Simulation summary

w-Al₀.₉₂₆Mg₀.₀₃₇Hf₀.₀₃₇N with a 180° domain wall on (10-10), IDB* (zigzag) domain wall, one random supercell of 216 sites, no configurational averaging by LDA on r²SCAN+rVV10 geometries (remark: not checked against measurements) => wall energy 238 mJ/m², mean barrier for the wall to move one step, held flat 465 mJ/m²
reaction CH₂CCH* + O* → CHCCH* + OH* on the Ru(10-11) surface by optB88-vdW//rev-vdW-DF2 (remark: not checked against measurements) => reaction energy (each species adsorbed separately) 0.23 eV
vacancy-compensated Ca-doped Pca2₁ ZrO₂, Ca on 3.12% of cation sites and vacancies on 1.56% of O sites, biaxially strained (-3%) (001) film, single Zr₃₁CaO₆₃ SQS, coherent polarization reversal, O-crossing path through Pbcm (cation planes traversed) by r²SCAN+rVV10 => mean travel of the anions relative to the cations 0.684 Å, effective charge of an anion over its travel -1.92 e
freestanding (111)-oriented nonpolar Pbcn ZrO₂ thin film with a thickness of 5 cation layers, top and bottom surfaces each with 2 O swapped for as many NH per 48 Å², Miller indices of the 5.0 × 5.6 × 5.2 Å cell by PBEsol on r²SCAN+rVV10 geometries (remark: not checked against measurements; the Pbcn crystal isn't quite a minimum; it may have no barrier to the lower form; only metastable) => surface energy (mean of both faces, relative to the crystal and free NH3 and H2O at 0 K) 1.99 J/m², energy relative to the bulk monoclinic (P21/c) phase and free NH3 and H2O at 0 K 759.5 meV per cation, energy change from the bare film (per O replaced by NH, taking up NH3 and giving off H2O, negative if favorable) 1.134 eV
a-SiBCN containing 8 at.% H (Si₂₈B₂₄N₅₄C₈H₁₀ cell), reaction Si-N + H2O → Si-OH + H-N of one molecule with one Si-N bond, at one 1.81 Å bond picked for a low product, with the attacked Si bonded to 4 N, and the leaving N to 2 B and 1 Si at angles of 98° and 110° to the bond by rev-vdW-DF2 on r²SCAN+rVV10 geometries (remark: the same calculation in r2SCAN+rVV10 missed its lab check on reaction energies; the glass is a bond-switching model; this glass's gap and easiest reactions may be those of defects; the molecule splits at another bond first) => reaction energy (from the free gas and the empty glass, negative if favourable) -3.08 eV
sigma-9 (221)[1-10] symmetric tilt grain boundary in bcc Mo containing H, on a Mo site at a distance of 2.3 Å from the grain boundary plane, 1 solute atom per 0.89 nm² of boundary by r²SCAN (remark: this method missed its lab check; the solute relaxes over 1 Å off that site) => segregation energy from an interstitial site in bulk Mo (negative if bound) -0.13 eV
W(110) (clean surface), methoxo(methyl)bis(methylcyclopentadienyl)hafnium adsorbed on a full inhibitor layer of 3-hexyne (bound by hexyne → C6H9* + ½ H2; 3.4 per nm²), surface cell area 1.48 nm² by optB88-vdW//r²SCAN+rVV10 (remark: not checked against measurements) => molecular adsorption energy (negative if bound) -0.92 eV
complexation equilibrium [Zn(H₂O)₆]²⁺ + HS⁻ ⇌ [Zn(HS)(H₂O)₄]⁺ + 2 H₂O in water, ligand, in any protonation state: sulfide by r²SCAN-D4/SMD//B3LYP-D4 with no outer waters (remark: the same calculation in ωB97M-V/SMD missed its lab check; the method's mean absolute error on like measurements is 8.8 log units) => log10 of the binding constant at 25 °C 13.1
gas-phase dissociation HfCp(NMe2)2 → HfCp(NMe2) + NMe2 by B2GP-PLYP-D3(BJ)//ωB97X-D3(BJ) (remark: not checked against measurements) => bond dissociation energy at 0 K 4.08 eV
amorphous In-Ga-Zn oxide (In:Ga:Zn = 10:1:1), O atom (bonded to 3 In; 3.51 Å from the defect) at interstitial H (charge -1; as a hydroxyl; nearest metals In at 2.6 Å, Ga at 2.7 Å, In at 2.7 Å, In at 2.7 Å and In at 2.8 Å) by r²SCAN (remark: not checked against measurements; a learned potential made the glass; it may ionize in a larger cell; metals trap two of the electrons, and in HSE06 such forms are almost never as stable as charge +1; without the cell's charged background, about 0.2 eV higher per unit of positive charge; with the core hole its sign may differ) => initial-state O 1s binding-energy shift (relative to its element's mean in the defect-free film) -0.13 eV, initial-state O 1s binding-energy shift (relative to the same atom without the defect) 0.14 eV
bare β-Si3N4(0001), Al atom (bonded to 3 N of the surface) of reacted AlMe2Cl (split into Al (on N), 2 × CH3 (on Si) and Cl (on Si)), coverage 0.67 per nm² by r²SCAN on r²SCAN+rVV10 geometries (remark: the surface is metastable, as it has a lower form; other products may be lower) => Bader charge of Al (ground state) 2.37 e, Bader charge of Al (with the core hole, counting its charge) 2.51 e, adsorbate's gain of Bader electrons with the core hole (which overstates the charge transfer) 0.73
freestanding HfO₂ membrane with (111) faces and 5 cation layers, derived from the polar oIII polymorph (Pca2_1), polar axis along c, 4 O per surface replaced by 2 F each, per 45 Å² cell by r²SCAN on r²SCAN+rVV10 geometries (remark: not checked against measurements; includes the effect of the field from its faces' net charge) => excess energy per surface area (mean of both faces, relative to the crystal and free HF and H2O at 0 K) -1.066 J/m², energy relative to the bulk monoclinic (P21/c) phase and free HF and H2O at 0 K -237.2 meV per cation, energy change from the bare film (per O replaced by 2 F, taking up HF and giving off H2O, negative if favorable) -1.800 eV
pyridine adsorbed on bare cubic TaN(100), distorted, associative (non-dissociative) adsorption at 0.65 nm⁻² by r²SCAN+rVV10 (remark: the thin slab distorts; the surface is metastable, as it has a lower form) => deformation energy of the surface 0.96 eV, deformation energy of the adsorbate 1.84 eV, interaction energy of the deformed adsorbate and surface -5.31 eV, nonlocal dispersion term of the adsorption energy -0.63 eV
single bismuth atom adsorbed on a suspended GaSe monolayer by HSE06 (remark: such values missed their lab check) => transition level above valence band (+1/0) 1.08 eV, transition level below conduction band (+1/0) 1.76 eV, transition level relative to the vacuum level (+1/0) -5.23 eV, transition level above valence band (0/-1) 3.05 eV, transition level below conduction band (0/-1) -0.20 eV, transition level relative to the vacuum level (0/-1) -3.26 eV
Cl substituting for Al at the (101)[010] symmetric tilt grain boundary in θ-CuAl2, one solute atom per 0.92 nm² by r²SCAN (remark: not checked against measurements; a lower structure of the clean boundary exists) => Rice-Wang change in the work of separation per solute atom (negative if embrittling) (solute left where the cleavage finds it) -1.23 eV, change in the work of separation per area (solute left where the cleavage finds it) -0.21 J/m², free-surface segregation energy from a substitutional site in bulk CuAl2 (negative if bound) (solute left where the cleavage finds it) -2.35 eV
otherwise H-passivated Ge(110) surface, reaction SiHCl3(g) → SiCl3* + H* (dissociative adsorption) at two bonded surface atoms (bare Ge and bare Ge), 1.36 nm² supercell by HSE06-D3(BJ)//r²SCAN+rVV10 with a ωB97M-V cluster correction (remark: not checked against measurements) => adsorption energy before reaction (negative if bound) -0.51 eV, reaction energy (from the separated reactants to the product) -1.73 eV
neutral hydrolysis of the Si–O bond in the Ti silicate model cluster Si(OH)₃-OTi(OH)₃ in water, neat H₂O, associative path, 3 added explicit H₂O by ωB97M-V/SMD//B3LYP-D4 (remark: this method missed its lab check; includes the metal's uptake of water; the metal may hold too few waters; forms with a further bridge, which can be much lower, were left out) => Gibbs energy of the reactant complex relative to the separated reactants (25 °C) 2.5 kJ/mol, Gibbs energy of the intermediate relative to the separated reactants (adduct, 25 °C) 67.7 kJ/mol, Gibbs energy of the product complex relative to the separated reactants (25 °C) 22.3 kJ/mol
manganese at the Σ13 (510) symmetric tilt boundary about the [001] axis in fcc copper, number of solute atoms per unit GB area = 1.02 nm⁻² by r²SCAN (remark: this method missed its lab check) => segregation energy from its most stable site in bulk Cu (negative if bound) (most stable site) -0.60 eV
bare TiN(100) surface, reaction RuO4 → RuO2* + O* + O* (in which further bonds part too), supercell area 1.16 nm², p_gas = 10 Pa by transition-state theory on optB88-vdW//r²SCAN+rVV10 (remark: r2SCAN+rVV10 missed its lab check on sticking probabilities; a higher saddle may lie on the way; a structure isn't fully relaxed; other bonds change too) => log10 of the reverse rate constant in s⁻¹ (250 °C) 3.9
pair of neutral S and I atoms in vacuum, lowest electronic state found, head-on collision, vs. center-of-mass energy by scalar-relativistic CCSD(T) (remark: not checked against measurements) => distance of closest approach (at 1000 eV) 0.584 Å
rhombohedral LaAlO₃ (R-3c), Ge incorporated on the Al sublattice (Ge_Al), charge +1, atom: O with 1 Ge at 1.89 Å, 1 Al at 1.94 Å and 4 La at 2.55 to 2.90 Å, 1.9 Å from the defect by HSE06 ΔSCF on r²SCAN geometries (remark: such values missed their lab check) => core-level O 1s binding-energy shift (relative to the perfect crystal) 0.53 eV
perovskite KTaO3, (001) film at -2% biaxial strain, space group P4mm by PBEsol (remark: not checked against measurements) => calculated band gap 2.25 eV
B2 LuRh by RPBE + Boltzmann transport with electron-phonon scattering (remark: the same calculation in r2SCAN missed its lab check on Hall coefficients for a constant mean free path; may not be converged) => ordinary weak-field Hall coefficient at 295 K (negative if electron-like) 0.402 ×10⁻¹⁰ m³/C, phonon-limited Hall mobility at 295 K 10 cm²/(V s)
bond-breaking step that turns adsorbed SiCl₃ into adsorbed SiCl₂ plus chlorine adatom on Ni/Si-terminated NiSi(111) by RPBE//rev-vdW-DF2 => activation barrier from the adsorbed reactant 0.31 eV